Within rev-vdW-DF2, a SiH3CH3 adsorbate on Si-terminated NbSi2(10-12) bearing 9.1 Cl atoms nm⁻² (surface cell area 1.53 nm²) (remark: this method missed its lab check on clean surfaces; the surface itself rearranges; an adsorbed state may be short-lived; the layer has a lower arrangement that the search missed; the search may have missed a lower arrangement of the layer; may include a further rebuilding of the surface) is found to have an energy of adsorption (negative = exothermic) of -0.37 eV.

Within rev-vdW-DF2, Al(C2H5)F2 adsorbed on the Al-terminated Ni2Al3(10-11) surface (remark: this method missed its lab check) is found to have an energy of adsorption (negative = exothermic) of -2.36 eV and an E_form using solid Al and CH4, HF and H2 gases as references of -3.61 eV.

Within optB88-vdW//rev-vdW-DF2, MoBr4 on Si-precovered (17.7 nm⁻²), Si-terminated Mo3Si(110) (surface cell area 1.35 nm²) (remark: the same calculation in rev-vdW-DF2 missed its lab check on clean surfaces; the surface itself rearranges; the search may have missed a lower arrangement of the layer) is found to have an energy of adsorption (negative = exothermic) of -2.79 eV.

SiH3CH3 on the Ni/Si-terminated (111) surface of NiSi at an initial CO coverage of 8.6 nm⁻² (surface cell area 1.16 nm²) was studied in optB88-vdW//rev-vdW-DF2 (remark: the same calculation in rev-vdW-DF2 missed its lab check on clean surfaces; the surface itself rearranges), where its energy of adsorption (negative = exothermic) equals -0.46 eV and its ΔΔE_ads vs. clean surface (positive = weaker binding) equals -0.05 eV.